We ran HISS on a Si dangling bond (backed by two Si and one O) with added SH near the interface of HfO2/SiO2 on Si(001) (top interface SiO2/Si(001), no. 1, 0.6 Å on the Si side) (remark: one site in one model; shallow levels aren't counted; a lower structure may be missing) and found that its stable defect charge state q from VBM to CBM of Si is 0.00 e.
When a Si dangling bond (backed by three O) with added H near the interface of SiO2 on Si(001) (model 4) (within non-crystalline SiO2, 3.8 Å from interface no. 1) is calculated with r2SCAN (remark: one site in one model; shallow levels aren't counted; a lower structure may be missing), the stable defect charge state q from VBM to CBM of Si is 0.00 e.